α-Al2O3 (0001) (hydroxylated, bridging OH: 15.3 nm⁻²), Al atom (bonded to 3 Cl, and to O of the surface) of intact adsorbed AlCl3, adsorbed at a surface density of 0.73 × 10¹⁴ per cm² / PBEsol ΔSCF on r²SCAN+rVV10 geometries (remark: not checked against measurements) / aluminum 2p3/2 core-electron binding energy shift (ΔCEBE) from Al bonded to 3 Cl in gaseous AlCl3 -3.02 eV
(0001)-oriented AlN with three-quarters of a monolayer of fluorine atoms, referenced to the topmost aluminum layer, Al atom (in C2H6Al; bonded to 2 C, and to 2 F of the surface) of reacted AlMe2Cl (split into C2H6Al (on Al and F) and Cl (on Al)), adsorbed at a surface density of 1.00 × 10¹⁴ per cm² / HSE06 ΔSCF on r²SCAN+rVV10 geometries (remark: not checked against measurements; the slab has an unscreened polarization field; other products may be lower) / ΔBE(Al 2p3/2) vs. Al bonded to 2 C and Cl in AlMe2Cl(g) 1.08 eV